First-principles data

Formula  Symmetry  System  Functional  Remark  Result  experiment
LaVO2S  P4/mmm  at 4 GPa  GGA-PBEsol  doubtful  maximum site-projected spin moment 0.365 μB  -
SnSi2CGe2  P3m1  -  PET-MAD-S 1.6 (machine-learned potential)  doubtful: it includes the strain energy of another functional's geometry  formation energy per atom 0.40 eV/atom  -
GeReSe4  P3m1  at 1.5 GPa  rev-vdW-DF2  -  atomic volume 21.0 Å³/atom  -
ScGaO3  R3c  -  PET-OMAD-S (machine-learned potential)  -  atomic volume 10.6 Å³/atom  -
MgZnO2  P3m1  -0.75% biaxial strain in the (0001) plane  WC  -  atomic volume 11.8 Å³/atom  -
ScNbSn4  F222  -  PET-OMAD-S (machine-learned potential)  -  min. optical phonon freq. at Γ (imag. as negative) 49.85 cm⁻¹  -
Cd3S2Se  P3m1  at 3 GPa  PBE0  -  calculated band-gap energy 2.56 eV  -
InBNP  P-6m2  at 1 GPa  GLLB-SC  -  calculated band-gap energy 1.03 eV  -
Al3PAs2  I-4m2  -  HSE  -  calculated minimum direct band gap 2.520 eV  -
body-centered cubic Mo  -  -  WC  -  C44 106.6 GPa; ν_VRH 0.304; polycrystalline longitudinal elastic wave velocity vl 6.538 km/s; aggregate shear-wave velocity VS 3.470 km/s; elastic Debye temperature θD 464.2 K  C44 = 109 GPa (bcc, single crystal, 300 K), Poisson's ratio = 0.305 (isotropic-solid value), longitudinal speed of sound = 6250 m/s (298 K), transverse speed of sound = 3.35 km/s (298 K), Debye temperature = 459 K
GaAl4N5  R3m  -  optB86b-vdW  -  calculated minimum direct band gap 3.067 eV  -
Ga2PAs  P3m1  -  PET-OMAD-S+D3(BJ) (machine-learned potential)  -  B0 78 GPa  -